Formula  System  Method  Remark  N 1s XPS chemical shift vs. N bonded to 2 H and C in gas-phase aniline (C6H5NH2) [eV]
OH-terminated amorphous SiO₂ (4.1 OH nm⁻²)  N atom (in a molecule with no bond to the surface; bonded to 2 H and C; accepting an H bond from O) of intact adsorbed aniline, areal coverage of 0.69 per square nanometer  PBEsol ΔSCF on r2SCAN+rVV10 geometries  not checked against measurements; one small patch, and a learned potential made the glass; the surface is metastable, as it has a lower form  -0.03